{"formula": "Al(CH3)2(a) + MoF5(a) → Al(CH3)2F(a) + MoF4(a) on a Mo(110) surface", "xc": "harmonic transition-state theory on r2SCAN+rVV10//rev-vdW-DF2", "remark": "the same calculation in rev-vdW-DF2 missed its lab check on barriers; a pose with a barely broken bond is lower; only an estimate, as no saddle converged", "log10 of the backward rate constant in site⁻¹ s⁻¹ at 300 °C and unit coverages": 4.5}
{"formula": "reaction Mo(HN(CH3)2)(N(CH3)2)(NH)* → Mo(N(CH3)2)(NH)* + HN(CH3)2* on Mo/N-terminated β-Mo2N(001)", "xc": "optB88-vdW//rev-vdW-DF2", "remark": "the same calculation in rev-vdW-DF2 missed its lab check; the barrier may be too low, as DFT didn't follow the whole path", "activation barrier relative to the adsorbed reactant [eV]": 0.84}
{"formula": "substitutional In on the Si site with added H near the SiO2/Si(001) interface", "case": "3.6 Å on the silicon side of interface no. 1", "xc": "HSE06", "remark": "one site in one model; not checked against measurements", "energy released on trapping interstitial hydrogen from 7.1 Å inside the silicon (positive if bound, Fermi energy at the silicon valence band top) [eV]": 1.00, "binding energy Eb vs. H_i located 7.1 Å into the Si (EF at mid-gap of Si, positive = bound) [eV]": 1.23, "BE vs. interstitial H at depth 7.1 Å in Si (EF at Si CB edge, positive = bound) [eV]": 0.57}
{"formula": "OH-terminated amorphous HfO2 (6.7 OH nm⁻²)", "case": "reaction EtI → I* + C2H5* (EtI = iodoethane), A = 1.19 nm², P = 10 Pa", "xc": "transition-state theory on rev-vdW-DF2//r2SCAN+rVV10", "remark": "this method missed its lab check on sticking probabilities; one patch of a glass that a learned potential made; the product can fall back, so it assumes a further step that takes 1 s; with estimated vibrations", "log10 of net reaction events per site per second at 150 °C, disregarding competing reactions": -5.0, "log10 of net reaction events per site per second at 250 °C, disregarding competing reactions": -4.0, "log10 of net reaction events per site per second at 350 °C, disregarding competing reactions": -3.9, "log10 of net reaction events per site per second at 450 °C, disregarding competing reactions": -5.0}
{"formula": "Ni–Cl bond cleavage NiCl* → Ni* + Cl* on the Ni/Si-terminated (111) face of NiSi", "xc": "harmonic transition-state theory on RPBE//rev-vdW-DF2", "remark": "the saddle has no imaginary mode on a rigid slab; the surface itself rearranges; the barrier may be too low, as DFT didn't follow the whole path", "log10 of the forward rate constant in s⁻¹ at 200 °C": 6.5, "log10 of the forward rate constant in s⁻¹ at 300 °C": 7.5, "log10 of the forward rate constant in s⁻¹ at 400 °C": 8.3, "log10 of the backward rate constant in site⁻¹ s⁻¹ at 300 °C and unit coverages": 5.6}
{"formula": "interstitial H atom in the subsurface layers of the Al/Ir-terminated IrAl(110) slab", "case": "9.8 H/nm² adlayer (5 per cell), weakest-bound atom placed in its most stable position 2.15 to 4.3 Å beneath the surface, all others adsorbed", "xc": "rev-vdW-DF2", "greatest distance moved by a host atom under the combined influence of the cell's H atoms [Å]": 0.15, "host deformation energy E_def (per cell, all H atoms combined) [eV]": 0.49}
{"formula": "Al3Zr (zirconium trialuminide)", "sg": "I4/mmm", "case": "vacancies created by randomly removing Zr atoms, D0_23 structure, 5.8 defects per 100 lattice sites, i.e. 23% of the Zr sublattice, static lattice, orientationally averaged", "xc": "PBEsol + Kubo-Greenwood", "remark": "not checked against measurements", "residual resistivity ρ0 [μΩ-cm]": 145, "concentration-normalised residual resistivity of the defects [μΩ cm per % of sites]": 25}
{"formula": "bare a-InGaZnO4 surface", "case": "O atom (bonded to H and O; donating an H bond to O) of intact adsorbed H2O2, adsorbed at a surface density of 0.86 × 10¹⁴ per cm²", "xc": "r2SCAN on r2SCAN+rVV10 geometries", "remark": "one small patch, and a learned potential made the glass; at best metastable, as a reacted form is lower", "ground-state Bader charge of O [e]": -0.67}
{"formula": "SiClF* → SiF* + Cl* on the Si-terminated C54-TiSi2(111) surface", "xc": "r2SCAN+rVV10//rev-vdW-DF2", "remark": "not checked against measurements", "ΔE of reaction with adsorbates at infinite separation [eV]": 0.30}
{"formula": "P21/c Hf0.5Zr0.5O2 co-doped with 6.25% La and 6.25% Sc on the cation sublattice, charge-compensated by vacancies on 3.12% of O sites", "case": "zero stress, one Hf14Zr14La2Sc2O62 special quasirandom structure (SQS)", "xc": "r2SCAN+rVV10", "effective coordination of Sc atoms": 5.7, "average bond length lav of Sc [Å]": 2.113, "effective coordination of O atoms": 3.3, "average bond length lav of O [Å]": 2.136}
{"formula": "α-aluminium oxide", "case": "nitrogen substituting for oxygen, neutral defect, S = 1/2, concentration 1 × 10²⁰ cm⁻³, directionally averaged", "xc": "HSE06 (partly with r2SCAN force constants) + T-matrix and Boltzmann transport", "remark": "the same calculation in r2SCAN missed its lab check; leaves out scattering by the defect's spin or reorientation", "lattice thermal conductivity κL at 300 K for a boundary mean free path of 20 nm [W/(m·K)]": 12.5, "lattice thermal conductivity κL at 300 K for a boundary mean free path of 100 nm [W/(m·K)]": 21.0, "lattice thermal conductivity κL at 300 K for a boundary mean free path of 1000 nm [W/(m·K)]": 30.9}
{"formula": "elemental silicon-I", "case": "single vacancy, total magnetization (μB): 1 for q = +1, 0 for q = 0", "xc": "HSE06", "remark": "the spin is unsure; a lower electronic state was found; may be wrong, to judge by measurements; such values missed their lab check", "effective phonon energy ħΩ in charge state +1, along the +1/0 configuration coordinate [meV]": 14, "structural relaxation energy of the q = 0 state from the atomic positions of the q = +1 state [eV]": 0.59, "S (q = 0, from the q = +1 geometry)": 38, "effective phonon energy ħΩ in charge state 0, along the +1/0 configuration coordinate [meV]": 15, "PL band width W(0 K) for electron capture by the +1 state [eV]": 0.14}